Simulation summary

Task: estimate the r²SCAN+rVV10 result for C2H3CuN4 in No. 14.
Answer: hole mass parallel to the c-axis 2.0 m_e and hole effective mass along [010] 2.1 m_e

Q: What does r²SCAN+rVV10 give for Ca2PbUS6 in No. 146?
A: The enthalpy of formation is -1.6 eV atom⁻¹.

Task: estimate the r²SCAN+rVV10 result for C4N4Te in No. 19.
Answer: hole effective mass along [010] 2.1 m_e, hole eff. mass (a direction) 2.9 m_e and hole mass parallel to the c-axis 5.3 m_e

Task: estimate the r²SCAN result for Hg3O2F2 in No. 14.
Answer: Hg–O nearest-neighbor distance 2.04 Å and Hg–F nearest-neighbor distance 2.31 Å